First-principles data

## HfZrV2Si4 (Pmm2), at 10 GPa
r2SCAN meta-GGA results
longest Si bond length in the first coordination shell: 2.954 Å
relative change in volume ΔV/V0: -5.914 %

## Ba2CrSi2O8 (Pba2)
r2SCAN meta-GGA results
maximum local spin moment: 2.010 μB

## Li₄HgGeO₄ (C2/m)
SevenNet-0 (machine-learned potential) results
volume: 11.3 Å3/atom

## ZrSiO4 (I41/amd)
DFT (PBEsol) results
wavenumber of the lowest-lying optical phonon at the Brillouin zone centre (negative if imaginary): 127.3 cm⁻¹
mean clamped-ion dielectric constant: 4.186
static refractive index n(0) averaged over directions: 2.046
optical anisotropy Δn (ne − no): 0.054
experiment: electronic permittivity 3.84 (zircon, at optical frequencies, approximate), refractive index 2 (zircon), size of the birefringence 0.059 (zircon, at 589 nm, high type)

## Co₃NiSi₈ (Cmmm), uniaxial [100] strain of +1.5%
DFT (PBE) results
longest Co bond length in the first coordination shell: 2.339 Å
mean strain normal to the load axis: -0.440 %

## ordered Zr₀.₂₅Ti₀.₇₅O₂ (Cm), pressurized to 20 GPa
r2SCAN meta-GGA results
theoretical electronic band gap: 2.78 eV

## Hg₂ZnTe₃ (Imm2), biaxial ε∥ = +0.75%, (010) plane
DFT-LDA results
longest Zn bond length in the first coordination shell: 2.639 Å
lattice strain Δd/d0 of the (010) planes: -0.693 %

## ordered Ga₀.₈In₀.₂As (R3m)
PET-OMAD-S (machine-learned potential) results
remark: without LO-TO splitting
highest optical phonon frequency at Γ: 263 cm⁻¹